Calculated properties

When the band of the antisymmetric C-H stretch of CH3 bonded to Si (6 modes per cell) at the reacting site after the step SiMe3(NMe2) → SiMe3* + NMe2* on bare α-quartz SiO2(0001) with a siloxane-bridged termination (1.4 nm² surface cell) is calculated with PBEsol (remark: such values missed their lab check in r2SCAN+rVV10; the product may have lower forms), the intensity-weighted average harmonic wavenumber is 3044 cm-1.